Compound; System; Functional; Remark; Difference of the Hf 4f binding energy from that of gaseous HfF4 (the solid's counted from the Fermi level, and the gas's from the vacuum level) [eV]
orthorhombic Hf0.5Zr0.5O2 between TiN(111) electrodes with 5.6 more O per nm²; "Hf atom (bonded to 6 O at 2.01 to 2.31 Å and 1 F at 2.08 Å; bonded to the added F; 2.7 Å into the orthorhombic Hf0.5Zr0.5O2 from the electrode's outer plane that the polarization points towards) at F on O's site (3.8 Å into the orthorhombic Hf0.5Zr0.5O2 from the electrode's outer plane that the polarization points towards) in a stack"; PBEsol ΔSCF on r2SCAN geometries; "atoms' shifts narrowly missed their lab check; one small model of the interface; the oxide has a head-to-head domain wall; a final state screened by an electron from the metal, up to 1 eV under the poorly screened one; the oxide's binding energies are probably too high"; -8.18
monoclinic HfO2(001) sandwiched between Ti3AlC(001) electrodes; "Hf atom (bonded to 4 O at 1.96 to 2.34 Å, 1 Al at 3.05 Å and 1 La at 3.33 Å; bonded to the added La; 2.8 Å into the monoclinic HfO2(001) from the electrode's outer plane) at La on Ti's site (0.5 Å outside the electrode's outer plane) in a stack"; r2SCAN ΔSCF; "atoms' shifts narrowly missed their lab check; one small model of the interface; atoms move off their sites; the stack's own moments are left out; a final state screened by an electron from the metal, up to 1 eV under the poorly screened one; the oxide's binding energies are probably too high"; -9.14